DFT results

formula, space group, system, functional, remark, result
HfZr2Pt4Ge4, Immm, -, GGA-PBEsol, "doubtful: the average over energy may be far from the value at the Fermi level itself, and can even change the other way", DOS within ~0.4 eV of EF 0.356 states/eV per atom
Ba1 K1 O6 Ta2, Fm-3m, -, GGA-PBEsol, -, heat of formation -2.9 eV atom⁻¹
Nb2 S10 Sn3, C2/m, -, r2SCAN+rVV10+SOC, -, calculated Eg^dir 0.324 eV
Br1 F1 Na1, I4/mmm, lattice parameters set to NaClF values, HSE, -, electron band mass 0.76 m_e
Bi3 Cu1 La2 Rh4, P-4m2, -, r²SCAN, -, DOS within ~0.2 eV of EF 0.553 states/eV per atom
Ra1 S1 Sr1 Te1, R3m, -, r2SCAN+rVV10, -, electron band mass 0.41 m_e
Al4 Cu1 Ni2, C2/m, -, PET-OMat-S (machine-learned potential), -, bulk modulus B0 114 GPa
As3 Ga4 Sb1, P6₃mc, lattice parameters set to Ga₄SbP₃ values, GGA-PBEsol, -, bulk modulus B0 95 GPa